Simulation summary

| crystal | space group | system | method | remark | result |
|---|---|---|---|---|---|
| rhombohedral LaAlO3 | - | B_{O} defect, in the growth that favours it most, with chemical potentials relative to the elements of -0.6 eV for B and -5.63 eV for O | r²SCAN with HSE06 band edges | an unsure finite-size correction; not checked against measurements | defect formation energy ΔH_D,q (q = +5, E_F = E_V) -11.21 eV; defect formation energy at mid-gap 2.09 eV |
| InGaZnO4 (amorphous) | - | In atom (bonded to 5 O; 3.58 Å from the defect) at an O vacancy holding one H (charge -1; as H on metal; the missing O was bonded to 3 In and 1 Zn; nearest metals In at 1.7 Å, Zn at 1.7 Å, In at 2.1 Å, In at 2.5 Å and Ga at 3.6 Å) | LAK on r²SCAN geometries | such values missed their lab check, which had only other elements; a learned potential made the glass; it may ionize in a larger cell; metals trap two of the electrons, and in HSE06 such forms are almost never as stable as charge +1 | ¹¹⁵In quadrupole coupling C_Q (eQV_zz/h) 218 MHz |
| Co | P63/mmc | in tension along [10-10], other stresses relaxed | GGA-PBEsol | past the first instability in PBEsol | strain energy at 12.5% tensile strain 122.1 meV/atom; strain energy at 15% tensile strain 164.7 meV/atom; strain energy at 17.5% tensile strain 209.5 meV/atom; strain energy at 20% tensile strain 255.4 meV/atom; strain energy at 22.5% tensile strain 301.6 meV/atom; strain energy at 25% tensile strain 347.6 meV/atom |
| HfO2/SiO2 on Si(110) | - | O atom (bonded to 1 Si at 1.62 Å and 1 Hf at 1.95 Å with an angle of 144°; 4.9 Å from the defect's centre; 2.0 Å into the amorphous SiO2 from the SiO2/HfO2 interface nearest the channel's upper face) at an O vacancy (charge 0; 0.6 Å into the amorphous SiO2 from the SiO2/HfO2 interface nearest the channel's upper face) in a stack | PBEsol ΔSCF on HSE06 geometries | atoms' shifts narrowly missed their lab check; one small model of the interface | defect-induced shift in the O 1s binding energy of the same atom -0.08 eV; ΔE_B^initial(O 1s) vs. the same atom without the defect -0.07 eV; final-state component of the O 1s CLS vs. the same atom in the defect-free cell -0.01 eV |
| non-crystalline In–Ga–Zn oxide with [In]:[Ga]:[Zn] = 1:3:2 | - | O atom (bonded to 1 Ga and 2 Zn at 1.82 to 1.99 Å) (the higher in coupling of 2 such), defect-free, quenched sample 6 | r²SCAN | such values missed their lab check; a learned potential made the glass | NQCC C_Q for ¹⁷O 4.37 MHz; quadrupole asymmetry parameter η 0.81 |
| unsupported (010) nanosheet comprising 6 cationic layers of orthorhombic Pca21-ZrO2 | - | polar axis c, bare | one-shot HSE06 on r²SCAN+rVV10 orbitals and geometries | not checked against measurements; it may have no barrier to the lower form; only metastable | γ_surf (mean of both faces) 1.75 J/m²; energy difference E − E_m (m: bulk monoclinic P21/c phase) 550.0 meV per cation |
| antimony at the coincidence-lattice interface of copper (111) with the nitrogen-terminated (111) face of TiN | - | one solute atom per 0.66 nm², matched at 4:3 surface cells, rotated by 30°, TiN strained by -2.4% and -2.4% | RPBE | not checked against measurements; an idealized interface, with no sites tried inside the TiN | segregation energy at the preferred site with respect to the substitutional position in bulk Cu (negative = exothermic) 0.06 eV |
| amorphous In-Ga-Zn oxide (In:Ga:Zn = 3:2:1) | - | O atom (bonded to 2 In, 1 Ga and 1 Zn; 2.65 Å from the defect) at interstitial H (charge -1; as H on metal; nearest metals In at 1.9 Å, In at 2.2 Å, In at 2.7 Å, In at 2.8 Å and Ga at 2.9 Å) | r²SCAN | such values missed their lab check; a learned potential made the glass; usually not the lowest form at this charge; the sign means little, as η is near 1 | NQCC C_Q for ¹⁷O 1.41 MHz; quadrupole asymmetry parameter η 0.92 |
| regular As-As bond with 2 added H atoms near the Al2O3/As-terminated In0.5Ga0.5As(001) interface | - | 1.2 Å into the In0.5Ga0.5As from interface 2, the lower As-terminated (001) face of In0.5Ga0.5As against Al2O3 | HSE | one site in one model; shallow levels aren't counted | stable charge state q for E_F anywhere in the In0.5Ga0.5As band gap 0.00 e |
| amorphous InGaO_x (In/Ga = 3/1) | - | O atom (neighbours Ga at 1.79 Å (which has 4 O), In at 2.09 Å (6 O), In at 2.17 Å (5 O); 2.4 Å from the defect) at interstitial H (charge -1; as H on metal; nearest metals In at 1.7 Å, In at 2.1 Å, In at 2.9 Å, Ga at 3.0 Å and In at 3.6 Å) | HSE06 ΔSCF on r²SCAN geometries | not checked against measurements; a learned potential made the glass; usually not the lowest form at this charge; includes a lasting rearrangement of the glass; without the cell's charged background, about 0.2 eV higher per unit of positive charge | E_B(O 1s) − ⟨E_B(O 1s, defect-free film)⟩ 0.17 eV |
| CuZn | Pm-3m | in tension along [100], other stresses relaxed | r²SCAN | - | small-strain Young's modulus 24 GPa |
| OSG network (SiCOH) of composition Si32C16O48H32 whose bridging units are 25% CH2 | - | reaction Si-O + CH3OH → Si-OCH3 + H-O of one molecule with one Si-O bond, lowest found in a search over such bonds | rev-vdW-DF2 on r²SCAN+rVV10 geometries | the same calculation in r2SCAN+rVV10 missed its lab check on reaction energies; the glass is a bond-switching model | energy of reaction from the separated gas molecule and glass, negative when energetically favored -0.22 eV |
| otherwise H-covered Si(110) | - | reaction Ga(CH3)2* + H* → GaCH3* + CH4(g) (elimination from an adsorbed fragment; the group's CH3 leaves with the other site's H) at two bonded surface atoms (Ge-Ga(CH3)2 and Ge-H), 1.25 nm² cell | r²SCAN+rVV10 | - | zero-point correction to the activation barrier -0.08 eV; zero-point vibrational energy correction to the reaction energy with the products separated 0.02 eV |
| P-site-doped GaP (F-43m) with 7.7×10²⁰ Si atoms per cm³ (3.12% of that sublattice) | - | periodic array of neutral dopants, at the undoped r2SCAN lattice, no spin-orbit coupling | TASK on r²SCAN geometries | not checked against measurements | M_rms·V_cell for dopant scattering of holes (q = 0.58 Å⁻¹, states 0.27 eV from E_v) 100 eV Å³ |
| Cl-covered Ge(001)-2×1 | - | reaction Ge2H6(g) + Cl* → GeH3* + GeH3Cl(g) (exchange with a surface group; the two bonds swap partners) at a surface Ge atom, 2.56 nm² cell | r²SCAN+rVV10 | the saddle covers only a later part of the step | d(Ge–Ge) at the TS (bond formed) 2.91 Å; transition-state interatomic distance of the Ge–Cl bond made in the reaction 2.51 Å; R(Ge-Ge) in the transition-state geometry, bond broken 2.69 Å; transition-state interatomic distance of the Ge–Cl bond broken in the reaction 3.57 Å; lower bound on ν‡ (imaginary mode, absolute value) 200 cm-1 |
| single Ne atom on free-standing monolayer 1H-MoS2 with two S vacancies, one per face, as close together as possible | - | - | r²SCAN+rVV10 | r2SCAN+rVV10 missed its lab check on the few such cases measured; bonds of the sheet break open | permeation transition-state energy relative to the gas phase 6.04 eV |
| wurtzite AlN alloyed with Sr and Hf at 25% and 25% of the cation sites, respectively | - | stress-free, one quasi-random Al24Sr12Hf12N48 cell | HSE06 on r²SCAN+rVV10 geometries | this method missed its lab check | theoretical bandgap energy (counting any defect levels) 2.47 eV |
| Si-I | - | nearest-neighbor Si_{i}–Au_{Si} pair, net spin 1 μB at charge 0 and 0 μB at charge -1, in a metastable form at charge 0 | r²SCAN | it has rearranged away from the named sites; one charge is never the lowest (negative U); this method missed its lab check | E(1-/0) - E_VBM 0.39 eV; E_CBM - E(1-/0) 0.38 eV |
| clean AlN(10-10) surface | - | surface Al atom (bonded to 3 N, and to O of the adsorbate; level with the adsorbate-free surface's top heavy atom; Al-N 1.87 to 1.90 Å, Al-adsorbate O 1.88 Å; one of 3 alike) beside intact adsorbed W(CO)6, coverage 1.08 per nm² | HSE06 ΔSCF on r²SCAN+rVV10 geometries | its lab check passed, but had no case like this; at best metastable, as a reacted form is lower; a bond of the surface opens | E_B(Al 2p3/2) − E_B(substrate Al 2p3/2) 1.37 eV |
| hexagonal BN | - | nearest-neighbor O_{N}–Mg_{B} pair, at the measured lattice, charge +1, spin 1/2, about Cs symmetry, nucleus: N with 3 B at 1.44 to 1.45 Å, 2.43 Å from the atom with the most spin, mean of 2 alike, the lower in isotropic coupling's size of 2 such | DD-PBE0 on HSE06 geometries | - | ¹⁴N isotropic hyperfine coupling constant 5.05 MHz; ¹⁴N dipolar HFCC A_dip (A∥ = A_iso + 2A_dip) 1.71 MHz; net spin within the atom's Voronoi cell 0.027 electrons |
| NbN | P-6m2 | vacancy-mediated Ti diffusion, on Nb's site, paired with a vacancy of Nb | optB86b-vdW on r²SCAN geometries | not checked against measurements; activation energies built on it missed their lab check | in-plane migration barrier, (001) plane 2.93 eV; E_m (3D), upper bound 3.36 eV; E_saddle,max (solute hops) − E_min (solute–vacancy pair) 2.36 eV |
| diamond (C) | - | substitutional vanadium, charge -1, spin 1, about Td symmetry, nucleus: C with 4 C at 1.49 to 1.56 Å, 2.57 Å from the atom with the most spin, mean of 12 alike | HSE | - | A(¹³C) principal value (smallest in magnitude) 16.2 MHz; ¹³C hyperfine tensor eigenvalue with the second-largest absolute value 16.3 MHz; A(¹³C) principal value (largest in magnitude) 20.4 MHz; core-polarization correction to the ¹³C Fermi-contact hyperfine coupling -0.45 MHz |
| ordered Ga0.875Al0.125As | F-43m | Ti_{Ga} defect, an ordered alloy, on the 24g site with 4 As neighbours at a mean 2.46 Å | HSE | this method missed its lab check | most positive stable charge state 1 e; lowest stable defect charge state -1 e |
| gaseous Mn(C13H19)(CO)2 (C13H19 has SMILES C=CCCc1c(C)c(C)c(C)[c-]1C) | - | from the crystal with space group P21/c, 4 formula units per primitive cell, hypothetical packing copied from the Re analogue | rev-vdW-DF2 | - | permanent electric dipole moment (μ) 4.64 D; average Mn–C bond length 2.056 Å |